According to HSE06, the (110) face of GaGe₄Ni₂Sc₄ (C2/m) (11.4 Å thick layer) has a WF of 3.36 eV.